Simulation summary

Task: estimate the DFT-PBEsol result for a Ga-for-B substitution in W2B (tungsten hemiboride) (space group I4/mcm) (1-in-8 replacement).
Answer: density of states within about 0.4 eV of the Fermi level 0.558 states/eV per atom